{"formula": "gas-phase ion-pair formation e⁻ + Hf(MeCp)Me → HfMe⁺ + MeCp⁻ + e⁻", "xc": "PBE0-D3(BJ)//ωB97X-D3(BJ)", "remark": "not checked against measurements", "reaction threshold energy from thermochemistry at 0 K [eV]": 9.11}
{"formula": "the gas-phase dissociative ionization e⁻ + WHF3 → WHF2 + F⁺ + 2 e⁻", "xc": "r²SCAN-D4//ωB97X-D3(BJ)", "remark": "not checked against measurements; a ground state's spin is unsure", "reaction threshold energy from thermochemistry at 0 K [eV]": 23.19}
{"formula": "the gas-phase dissociative ionization e⁻ + FeO2 → FeO + O⁺ + 2 e⁻", "xc": "ωB97M-V//ωB97X-D3(BJ)", "remark": "not checked against measurements; unsure, as CCSD(T) disagrees; a ground state's spin is unsure", "reaction threshold energy from thermochemistry at 0 K [eV]": 17.40}
{"formula": "dissociative attachment process e + MoOBr3 → Br⁻ + MoOBr2 in the gas phase", "xc": "ωB97M-V//ωB97X-D3(BJ)", "remark": "not checked against measurements", "reaction threshold energy from thermochemistry at 0 K [eV]": -0.69}